{"compound": "Ca2 N1 Na1", "space_group": "R-3m, No. 166", "method": "r2SCAN", "heat of formation [eV atom⁻¹]": -0.66}